Calculations on F interstitial in low-density amorphous InGaZnO4 (5.24 g/cm³) (fluorine incorporated as fluoride, bridging zinc (1.94 Å) and gallium (2.02 Å), defect charge -1) with r2SCAN meta-GGA (remark: a learned potential made the glass) yield a highest defect-mode frequency in the harmonic, fixed-host approximation of 416 cm⁻¹ and a Bader charge of that F of -0.80 e.